DFT results

monoclinic hafnium oxide (P2_1/c, #14), pair made of a barium atom occupying a hafnium lattice site and an interstitial copper atom, charge 0, spin 1/2, about C1 symmetry, nucleus: Ba with 7 O at 2.35 to 2.62 Å, part of the defect, 3.13 Å from the atom with the most spin | HSE06 hybrid DFT (remark: the isotropic part lacks core polarization) | principal ¹³⁷Ba hyperfine value (smallest in size) -2.96 MHz | principal ¹³⁷Ba hyperfine value (middle in size) -3.55 MHz | principal ¹³⁷Ba hyperfine value (largest in size) -4.00 MHz